DFT results

According to r²SCAN, ZrIn₂ in I4₁/amd has an ε1 at 633 nm of 4.9 and a dielectric loss factor ε″ at 633 nm wavelength of 25.

According to r²SCAN, HfRh₆Ge₃P in P-6m2 has an ε1 at 633 nm of 8.0 and a dielectric loss factor ε″ at 633 nm wavelength of 23.

At the r²SCAN+rVV10 level, YIn₃Te₄ in R-3m shows an ε1 at 633 nm of 14 and a dielectric loss factor ε″ at 633 nm wavelength of 7.8.

According to r²SCAN, NiInGa2 in Cmcm has an ε1 at 633 nm of -10 and a dielectric loss factor ε″ at 633 nm wavelength of 35.